Simulation summary

compound & space group & system & theory & result \\
\hline
Ag$_2$La$_2$O$_5$ & C2/m & - & r2SCAN-L & near-Fermi-level density of states (DOS, window half-width ≈ 0.4 eV) 0.222 states/eV per atom \\
Co2NiCu & P3m1 & (11-20) surface, 6.2 Å film & r2SCAN & electron work function 4.46 eV \\